## LaPd3Si (lanthanum palladium silicide) (space group P4mm)
DFT-PBEsol results
compression modulus: 131 GPa

## Y-Cu-In compound Y2Cu2In (space group Immm)
DFT-PBEsol results
compression modulus: 82 GPa

## Cu2CdSiSe4 (space group I-42m)
PET-OMat-S+D3(BJ) (machine-learned potential) results
compression modulus: 68 GPa

## Pt-Cu compound PtCu3 (space group P6_3/mmc)
DFT (r2SCAN) results
compression modulus: 187 GPa

## Mg4Cd3O7 (magnesium cadmium oxide) (space group I4/mmm)
DFT-PBEsol results
compression modulus: 149 GPa

## HfSnS2Se2 (space group Imm2)
DFT-PBEsol results
compression modulus: 36 GPa

## Hf-Ru-Au compound Hf2RuAu (space group Fm-3m)
SevenNet-l3i5 (machine-learned potential) results
compression modulus: 167 GPa

## MoZn3 (space group Pmm2)
DFT-PBEsol results
compression modulus: 134 GPa

## ordered Mg0.5Cd0.5SiSbAs (space group C2)
DFT-PBEsol results
compression modulus: 55 GPa

## Er3InO (erbium indium oxide) (space group Pm-3m)
MACE-MPA-0 (machine-learned potential) results
compression modulus: 78 GPa

## Ge3Sn3S2Se4 (space group P-3m1)
PET-OMAD-S (machine-learned potential) results
compression modulus: 58 GPa

## Mo-Zn compound MoZn5 (space group Cmmm)
DFT-PBEsol results
compression modulus: 132 GPa

## CsRb2Ir3S6 (cesium rubidium iridium sulfide) (space group Cm)
DFT-PBEsol results
compression modulus: 77 GPa

## SrPb2O2Br2 (space group C2/m)
rVV10 results
compression modulus: 27 GPa

## ZnHg3Se2STe (space group Pm)
DFT-PBEsol results
compression modulus: 52 GPa

## ordered NaIn0.5Al0.5SeS (space group C2)
PET-OMAD-S (machine-learned potential) results
compression modulus: 26 GPa